Simulation summary

initially bare amorphous InGaZnO4, after replacing 0.9 O per nm² by 2 Br each, 1.16 nm² cell; r2SCAN+rVV10 (remark: from a provisional projection; one patch of a glass that a learned potential made); mean Br-Zn ICOHP (added Br bonded to 3 Zn) -1.29 eV; mean Br-Zn bond order ICOBI (added Br bonded to 3 Zn) 0.21
initially bare wurtzite ZnO(10-10) after replacing 1.5 O per nm² by 2 Br apiece, periodic surface cell, 1.34 nm² in area; r2SCAN+rVV10 (remark: from a provisional projection); mean Br-Zn ICOHP (added Br bonded to 2 Zn) -1.66 eV; mean Br-Zn bond order ICOBI (added Br bonded to 2 Zn) 0.30